Computed values

## SrAg3In (Cm)
r2SCAN meta-GGA results
unscreened plasma energy of free electrons: 4.39 eV
least unscreened plasma energy over polarisations: 3.62 eV
lowest plasmon: 8.20 eV
plasmonic quality −ε1/ε2 at 633 nm: 1.1
sunlight absorbed by an opaque piece: 30 %
daylight through a 10 nm film: 34 %

## Zn7P10 (Fdd2, #43)
r²SCAN+SOC results
valence spin splitting: 0.00 meV
conduction spin splitting: 0.00 meV